When MgS [P-6m2] is calculated with HSE06, the calculated energy gap is 3.5 eV. When InAlTeO6 [P2, monoclinic] is calculated with r2SCAN, the magnetic moment per atom is 0.0 Bohr magnetons per atom. When CaPtBe2 [R-3m, rhombohedral] is calculated with r2SCAN, the density is 6.77 g cm⁻³, the energy relative to competing phases is 97 meV/atom, the cohesion energy is 4.38 eV per atom and the total density of states (TDOS) at EF is 0.22 per eV per atom. We ran HSE06 with spin-orbit coupling on RbLiAu2Te2 [Cmme, orthorhombic] and found that its calculated energy gap is 1.9 eV. We ran PBEsol+U on Al2VO3(OH)3 [P212121] and found that its optical dielectric constant is 3.89, its lowest zone-centre optical mode frequency is 98 1/cm and its maximum zone-center phonon frequency with LO-TO splitting is 2524 1/cm. When CuNbBr6 [P1] is calculated with r2SCAN+D4, the energy relative to competing phases is 1 meV/atom. We ran r2SCAN on RbAuC2 [P4/mmm] and found that its density is 4.86 g cm⁻³, its energy relative to competing phases is 306 meV/atom and its cohesion energy is 4.72 eV per atom. We ran r2SCAN+rVV10 on BaNiF6 [R-3m] and found that its magnetic moment per atom is 0.0 Bohr magnetons per atom. When Lu3TaO4N2 [P1, triclinic] is calculated with HSE06, the calculated energy gap is 4.7 eV. When Na2BaTa2O7 [I4mm, tetragonal] is calculated with r2SCAN, the density is 6.54 g cm⁻³ and the cohesion energy is 6.25 eV per atom. When LaAu3Si [I4mm] is calculated with r2SCAN, the density is 11.99 g cm⁻³, the cohesion energy is 4.45 eV per atom and the total density of states (TDOS) at EF is 0.482 per eV per atom. When SrLaCrTaO6 [P21] is calculated with r2SCAN, the maximum on-site magnetic moment is 3.00 μ_B, the net magnetization is 0.00 T and the energy advantage of parallel spin alignment over the best alternative arrangement is -11 meV per magnetic atom.